## Ru in P63/mmc, I1 stacking fault on (0001), under 3% tensile strain along the plane's normal, counting the work against that constant stress
PBEsol on r2SCAN geometries results
remark: not checked against measurements
fault energy: 280 mJ/m²

## α-cristobalite SiO<sub>2</sub>(101) terminated by 4.9 non-geminal single silanol groups per nm², reaction O-MoCl4* + N2H4 → O-MoCl3(NHNH2)* + HCl (co-reactant's ligand exchange; following O-H* + MoCl5 → O-MoCl4* + HCl; the grafted Mo is bonded to one O of the surface), surface supercell of 1.63 nm²
RPBE//r2SCAN+rVV10 results
remark: not checked against measurements
adsorption energy before reaction (negative if bound): -0.78 eV
reaction energy (from the separated reactants to the separated products): -0.36 eV
reaction energy (from the separated reactants to the separated products, at the best site found): -0.42 eV
reaction energy (from the separated reactants to the adsorbed products, before desorption): 0.00 eV
desorption energy of the gaseous product: -0.36 eV

## CF<sub>2</sub> on the fluorinated rutile TiO<sub>2</sub>(110) surface carrying 5.2 terminal and 5.2 bridging F atoms per nm², coverage 0.87 × 10¹⁴ cm⁻², molecular state
r2SCAN+rVV10 results
remark: not checked against measurements; depends on the slab's thickness; the surface is metastable, as it has a lower form; at best metastable, as a reacted form is lower in r2SCAN+rVV10
adsorption energy (negative if bound): -0.33 eV

## Cu, after r2SCAN structural relaxation
PBEsol + Boltzmann transport with a constant mean free path results
remark: the same calculation in r2SCAN missed its lab check
apparent carrier density from the size of the mean Hall coefficient at 295 K: 17.4 ×10²² cm⁻³
Hall mobility at 295 K per nm of mean free path: 0.546 cm²/(V s)